{"compound": "GeBiSbTe4", "space_group": "C2/m", "system": "neutral Ge vacancy (site 2 of 2), 42-atom cell, from the pure elements", "method": "MACE-MPA-0 (machine-learned potential)", "remark": "doubtful: it includes the strain energy of another functional's geometry", "formation energy E_f [eV]": 0.5}
{"compound": "MgCd3Zn2O6", "space_group": "P3m1", "system": "neutral native oxygen interstitial, 36-site supercell, all Δμ = 0 relative to the elemental phases", "method": "revPBE+D3(BJ)", "remark": "doubtful: it includes the strain energy of another functional's geometry", "formation energy E_f [eV]": 0.9}
{"compound": "Ag6InSn", "space_group": "Pmm2", "system": "neutral tin monovacancy, 32-site supercell, all Δμ = 0 relative to the elemental phases", "method": "RPBE", "remark": "doubtful: it includes the strain energy of another functional's geometry", "formation energy E_f [eV]": -0.8}
{"compound": "W2SSe2Te", "space_group": "P3m1", "system": "neutral Te vacancy, 24-atom cell, from the pure elements", "method": "DFT-r2SCAN", "remark": "doubtful: it includes the strain energy of another functional's geometry", "formation energy E_f [eV]": 1.6}
{"compound": "MgZnTe2", "space_group": "P3m1", "system": "neutral Te-on-Zn antisite, 36-atom cell, from the pure elements", "method": "PW91", "remark": "doubtful: it includes the strain energy of another functional's geometry", "formation energy E_f [eV]": 2.6}
{"compound": "GeSnO4", "space_group": "Cmmm", "system": "neutral germanium-on-tin antisite defect, 24-site supercell, all Δμ = 0 relative to the elemental phases", "method": "AM05", "remark": "doubtful: it includes the strain energy of another functional's geometry", "formation energy E_f [eV]": 0.0}
{"compound": "Li2MnF4", "space_group": "Cmmm", "system": "neutral fluorine monovacancy (4-fold site), 28-site supercell, all Δμ = 0 relative to the elemental phases", "method": "DFT-PBEsol", "formation energy E_f [eV]": 5.5}
{"compound": "hafnium tritelluride (HfTe3)", "system": "neutral tellurium monovacancy (next to 4 Hf) in a sheet, 32-atom supercell, Hf-rich conditions", "method": "DFT-PBE", "remark": "doubtful: it includes the strain energy of another functional's geometry", "formation energy E_f [eV]": 1.3}
{"compound": "Sc2GaAlO6", "space_group": "R3", "system": "neutral Sc-on-Ga antisite, 40-atom cell, from the pure elements", "method": "LAK", "remark": "doubtful: it includes the strain energy of another functional's geometry", "formation energy E_f [eV]": -4.1}
{"compound": "MoReS2Te2", "space_group": "Imm2", "system": "neutral native tellurium interstitial, 24-site supercell, all Δμ = 0 relative to the elemental phases", "method": "DFT-PBEsol", "formation energy E_f [eV]": 3.6}
{"compound": "Ta2SiGe", "space_group": "Pmm2", "system": "neutral tantalum-on-germanium antisite defect, 32-site supercell, all Δμ = 0 relative to the elemental phases", "method": "DFT-PBEsol", "formation energy E_f [eV]": 0.8}
{"compound": "zirconium titanate (ZrTiO4)", "space_group": "I-4m2", "system": "neutral zirconium monovacancy, 30-site supercell, all Δμ = 0 relative to the elemental phases", "method": "MACE-MPA-0 (machine-learned potential)", "formation energy E_f [eV]": 14.8}
{"compound": "ScInAl2N4", "space_group": "P2/m", "system": "neutral scandium-on-aluminum antisite defect (site 1 of 2), 32-site supercell, all Δμ = 0 relative to the elemental phases", "method": "DFT-PBEsol", "formation energy E_f [eV]": -1.3}
{"compound": "WMoS3Te", "space_group": "P3m1", "system": "neutral tellurium-on-molybdenum antisite defect, 24-site supercell, all Δμ = 0 relative to the elemental phases", "method": "r2SCAN+D3(BJ)", "formation energy E_f [eV]": 5.1}
{"compound": "InGa3AlAs5", "space_group": "Cm", "system": "neutral Ga interstitial, 30-atom cell, from the pure elements", "method": "PET-OMat-S (machine-learned potential)", "formation energy E_f [eV]": 2.0}
{"compound": "Ga4AlAs5", "space_group": "R3m", "system": "neutral aluminum-on-gallium antisite defect (site 3 of 4), 40-site supercell, all Δμ = 0 relative to the elemental phases", "method": "DFT-PBEsol", "remark": "doubtful", "formation energy E_f [eV]": -0.2}